NO adsorbed on the Ru (101̄5) facet | r2SCAN+rVV10//rev-vdW-DF2 (remark: the same calculation in rev-vdW-DF2 missed its lab check) | binding energy to the surface (negative if bound): -3.38 eV | formation energy relative to NH₃(g), H₂O(g) and H₂(g): 1.08 eV
reaction Al(C2H5)2(acac)* → Al(C2H5)(acac)* + C2H5* on Al/Sc-terminated Al3Sc(111), acac: acetylacetonate | RPBE//rev-vdW-DF2 (remark: this method puts whole depositions too far uphill) | reaction energy relative to isolated adsorbed species, without coadsorbate interactions: -0.28 eV
amorphous oxide with a metal composition of In:Ga:Zn = 3:1:1, Ga atom (bonded to 6 O; to 4 O without the defect; 2.32 Å from the defect) at interstitial H (charge -1; as a hydroxyl; nearest metals Ga at 2.3 Å, In at 2.5 Å, In at 2.5 Å, In at 2.8 Å and Ga at 2.9 Å) | r²SCAN (remark: not checked against measurements; a learned potential made the glass; it may ionize in a larger cell; metals trap two of the electrons, and in HSE06 such forms are almost never as stable as charge +1; includes a lasting rearrangement of the glass; without the cell's charged background, about 0.2 eV higher per unit of positive charge; with the core hole its sign may differ) | initial-state chemical shift of the Ga 1s binding energy from its mean in the defect-free film: -0.30 eV | Ga 1s BE shift (initial state only, same atom, defective minus pristine): -0.35 eV
CaBr⁺ formation from gaseous CaBr₂⁺ by neutral loss of Br | ωB97M-V//ωB97X-D3(BJ) (remark: not checked against measurements) | energy of dissociation at 0 K: 1.11 eV
ZnTe in F4̄3m, substitutional As solute on the Te site at a coherent (111) twin boundary, rotation twin, q = -1 | r²SCAN | Bader charge of As at the site nearest the fault plane: -0.78 e | nearest-neighbour distance of As at the site closest to the fault plane: 2.4 Å | QTAIM charge of As at a site remote from the fault: -0.78 e | As nearest-neighbour distance far from the fault plane: 2.398 Å
HF attack on a SiF₃-OSi(OSiH₃)₃ cluster representing SiO₂ with Si–O bond rupture in aqueous medium, 3 added explicit waters, c(etchant) = 1 mol/L, along the associative path | ωB97M-V/C-PCM//B3LYP-D4 (remark: this method missed its lab check) | ΔG(separated reactants → reactant complex) at 25 °C: 33.1 kJ mol⁻¹ | ΔG at 25 °C from the separated reactants to the first transition state (Si–F bond formation with hydrogen transfer): 39.7 kJ mol⁻¹ | G_rel of the 1st intermediate (adduct, T = 25 °C, referenced to separated reactants): 5.2 kJ mol⁻¹ | relative free energy of TS2 at 25 °C (Si-O bond formation, separated reactants taken as zero): 32.8 kJ mol⁻¹ | G_rel of intermediate 2 (adduct, 25 °C, reference: reactants at infinite separation): 22.0 kJ mol⁻¹ | ΔG(separated reactants → adduct IM3) at 25 °C: 10.4 kJ mol⁻¹
cubic BAs in F-43m, O on As's site, charge -1, 2 unpaired electrons, O relaxed off the site, no free-carrier scattering, 1e20 defects/cm³ | r2SCAN + T-matrix and Boltzmann transport (remark: this method missed its lab check on dopants that give free carriers; leaves out scattering by the defect's spin or reorientation) | average inverse relaxation time for phonon-defect scattering at 1.5 THz (force-constant change ΔK only): 0.89 ns⁻¹ | average inverse relaxation time for phonon-defect scattering at 2 THz (force-constant change ΔK only): 3.4 ns⁻¹ | average inverse relaxation time for phonon-defect scattering at 3 THz (force-constant change ΔK only): 89 ns⁻¹ | average inverse relaxation time for phonon-defect scattering at 4 THz (force-constant change ΔK only): 130 ns⁻¹ | average inverse relaxation time for phonon-defect scattering at 6 THz (force-constant change ΔK only): 75 ns⁻¹ | average inverse relaxation time for phonon-defect scattering at 8 THz (force-constant change ΔK only): 79 ns⁻¹
Mg single atom + V_S(top) + V_S(bottom), nearest pair, in free-standing 1T-TiS₂ monolayer | rev-vdW-DF2 on r2SCAN+rVV10 geometries (remark: the same calculation in r2SCAN+rVV10 missed its lab check; the empty opening is metastable) | maximum binding energy over all sites, relative to the free atom (positive = bound): 1.81 eV | energy of the transition state for crossing the sheet, with the free atom as zero: -0.72 eV | lowest-energy-site energy with respect to an adatom on the pristine monolayer: 0.62 eV | saddle-point energy for permeation through the sheet, relative to an adatom on the pristine sheet: 1.71 eV
ZnInGaO₄ in R3m, antimony replacing indium, ordered structure, +2 charge state | r2SCAN + T-matrix (remark: not checked against measurements; the defect's scattering is probably a little low; a weak resonance can come from the cell's size; the real, disordered material conducts heat much less well) | ν_res for phonon scattering: 2.5 THz
beta-Ga₂O₃, arsenic replacing oxygen, 3-fold Ga-coordinated O site, mean distance 1.91 Å, total magnetic moment 1 μB for q = +2 and 0 μB for q = +1, metastable configuration for q = +1 | DD-r2SCAN (remark: one charge is never the lowest (negative U); such values missed their lab check) | Franck–Condon relaxation energy in charge state +2 after a vertical transition from charge state +1: 1.16 eV | dimensionless Huang–Rhys coupling constant S for the defect relaxing in charge state +2 from its charge +1 geometry: 35 | effective vibrational energy ħΩ of the charge +2 state along the +2/+1 configuration coordinate: 27 meV | Franck–Condon relaxation energy in charge state +1 after a vertical transition from charge state +2: 1.18 eV | dimensionless Huang–Rhys coupling constant S for the defect relaxing in charge state +1 from its charge +2 geometry: 35 | effective vibrational energy ħΩ of the charge +1 state along the +2/+1 configuration coordinate: 28 meV
Cu₂O(100) model of the Cu native oxide, with 5.6 bridging OH sites per nm², reaction O-H* + Ru(acac)2(CO)2 → O-Ru(acac)(CO)2* + Hacac (Ru(acac)2(CO)2 = bis(acetylacetonato)dicarbonylruthenium), at a gas pressure of 10 Pa, in a 1.43 nm² simulation cell | transition-state theory on HSE06-D3(BJ)//r2SCAN+rVV10 (remark: r2SCAN+rVV10 missed its lab check on sticking probabilities; a higher saddle may lie on the way; an unconfirmed saddle; from a constrained structure, not a true saddle) | log10 of the net rate per site in s⁻¹ at 150 °C, for this reaction in the absence of competing ones: -3.9 | log10 of the net rate per site in s⁻¹ at 250 °C, for this reaction in the absence of competing ones: -3.4 | log10 of the net rate per site in s⁻¹ at 350 °C, for this reaction in the absence of competing ones: -3.4 | log10 of the net rate per site in s⁻¹ at 450 °C, for this reaction in the absence of competing ones: -3.4
GaAs, copper replacing gallium, lowest-energy structure taken separately for each charge | r²SCAN | relaxation volume in charge state 0: -5.4 Å³ | slope of the defect formation energy versus biaxial strain in the (001) plane (tensile positive) for charge state 0: 28 meV/% | dE_f/dε for uniaxial stress ∥ [110] (ε > 0 in tension, q = 0, min. over orientations): 4 meV/% | maximum ∂E_form/∂ε over orientations, uniaxial tension along [110] with lateral relaxation, charge state 0: 24 meV/%